First-principles data

HISS gives interstitial H near the interface of SiO2 on relaxed Si0.25Ge0.75(001) (Si0.25Ge0.75 side of interface 2, 0.6 Å in, coordinated by 2 Si when charged +1 and by 1 Si when charged -1) (remark: one site in one model; its rebonding leaves an atom further out short of a bond; the same calculation in HSE06 missed its lab check) a transition level above valence band of Si0.25Ge0.75 (+1/-1) of 0.44 eV.